Simulation summary

formula; space group; system; method; remark; surface energy [J m-2]
TiNb; Cmmm; (100) face, 6.5 Å thick film; PBE; -; 1.97
HfPdSi; Pnma; (001) surface, 7.6 Å film; PBE; -; 2.30
Tl₃InGa₂C₃; P-62m; (10-10) face, 21.4 Å thick film; PBEsol; -; 1.05
MgCd₂Te₃; P3m1; (11-20) face, 7.0 Å thick film; PBE; -; 0.26
FeAlF5; Immm; (100) surface, 5.4 Å film; PBEsol; -; 0.74
GaAl₂NP₂; I-4m2; (100) face, 5.5 Å thick film; PBE; -; 0.93
CaLaCd₂; Fm-3m; (110) face, 8.1 Å thick film; r2SCAN; doubtful: it includes the strain energy of another functional's geometry; 0.82
CoNiSi₂; P2₁; (001) face, 4.4 Å thick film; PBE; doubtful: it includes the strain energy of another functional's geometry; 1.28
scandium; Fm-3m; (111) face, 5.4 Å thick film; SCAN; doubtful: it includes the strain energy of another functional's geometry; 1.23
PbSbAsO₆; P312; (11-20) face, 5.2 Å thick film; PET-MAD-S 1.6 (machine-learned potential); -; 0.71
GaAl₂Sb₃; P3m1; (11-20) face, 4.3 Å thick film; PBEsol; -; 0.51
MnP-type platinum silicide; -; (010) face, 3.6 Å thick film; PBE; doubtful: it includes the strain energy of another functional's geometry; 1.13
WMoGeSi₃; P4mm; (110) face, 6.8 Å thick film; PBEsol; -; 2.31
zinc-blende InSb; F-43m; (110) surface, 4.6 Å film; MS2; doubtful: it includes the strain energy of another functional's geometry; 0.39
scheelite-type lutetium orthovanadate; -; (001) face, 8.2 Å thick film; vdW-DF2; doubtful: it includes the strain energy of another functional's geometry; 0.71
FeSbAs; Pmn2₁; (100) face, 7.6 Å thick film; r2SCAN; doubtful: it includes the strain energy of another functional's geometry; 1.31